First-principles data

PBE gives Lu2S3 [R-3c] a net magnetic moment μ of 0.00 Bohr magnetons per atom.